DFT results

At the DFT (PBEsol) level, In3Cu2Co2Sb3 (space group P3m1) shows a formation energy from the elements of -0.01 eV atom⁻¹. According to DFT (PBEsol), Cu3In (space group I4/mmm) has a DOS near EF (about ±0.2 eV) of 0.271 states/eV per atom. At the DFT-LDA level, Ni substituting for Cu in AgCuHgGeS4 (space group I-4) (1 in 4) (remark: doubtful: it includes the strain energy of another functional's geometry) shows a substitution energy E_sub of 0.44 eV. At the DFT (r2SCAN) level, Ba2IrO6 (space group Fm-3m) shows a DOS near EF (about ±0.2 eV) of 0.625 states/eV per atom. At the DFT (PBEsol) level, Se substituting for P in Ca5SbP2 (space group Fmmm) (1 in 8) shows a DOS near EF (about ±0.4 eV) of 0.302 states/eV per atom. At the DFT (r2SCAN) level, a neutral Li vacancy in LiGeBiTe3 (space group P3m1) (24-atom cell) shows an average displacement of first-nearest-neighbor atoms away from the defect site of 0.011 Å and a maximum host-atom displacement Δr_max of 0.226 Å. At the DFT (PBEsol) level, Sc3Se2 (space group Pnma) shows a DOS near EF (about ±0.4 eV) of 0.652 states/eV per atom. According to HSEsol, a MgLaCu2Al(100) slab (space group I-4m2) (6.2 Å thin film) (remark: doubtful: it includes the strain energy of another functional's geometry) has a surface energy γ of 1.18 J/m². At the DFT (r2SCAN) level, a Rb2TcBr2I4(001) slab (space group C2/m) (12.6 Å thin film) shows a surface energy γ of 0.08 J/m². At the EAM (force field) level, MgPdAu6 (space group I4/mmm) (remark: without LO-TO splitting) shows a top zone-centre optical mode of 307 cm⁻¹. At the PET-OMat-S (machine-learned potential) level, a neutral vacancy on the Co sublattice (V(Co)) in CrFeCo2 (space group P4/mmm) (32 atoms per supercell, pure elements as reference) shows a formation enthalpy of 2.18 eV. At the DFT (r2SCAN) level, a LaNi4In6(001) slab (space group I-42m) (14.2 Å thin film) shows a surface energy γ of 1.34 J/m². At the MS2 level, a neutral vacancy on the Ta sublattice (V(Ta)) in K3ScTa2O9 (space group P-3m1) (30 atoms/cell) shows a DOS near EF (about ±0.4 eV) of 0.515 states/eV per atom. According to MACE-MPA-0 (machine-learned potential), a neutral vacancy on the Cu sublattice (V(Cu)) in Cu6NbO8 (space group Fm-3m) (30 atoms per supercell, pure elements as reference) has a formation enthalpy of 0.31 eV. At the DFT (PBEsol) level, a slab cut parallel to the (10-10) plane of CaPtAl (≈12-Å-thick layer with the outermost Ca substituted by Mg, indices in the ordered crystal's lattice basis) shows a mean NN distance of 2.649 Å, a thickness between the outermost atoms of 10.24 Å and a nearest-neighbor distance between a substituted site and the rest of the film of 2.656 Å. According to DFT (r2SCAN), a BaIr2B2(101) slab (space group I4/mmm) (7.4 Å thin film) has a mean NN distance of 2.228 Å, a distance between the top and bottom atomic planes of the slab of 5.949 Å and a shortest interatomic contact of 2.017 Å.